Simulation summary

Q: What does rev-vdW-DF2 give for H₂ on F-precovered Rh(111) (11.9 F/nm²) (A = 1.01 nm²)?
A: The shortest bond from adsorbate H to surface Rh is 1.79 Å and the H-H bond length within the adsorbate is 0.84 Å.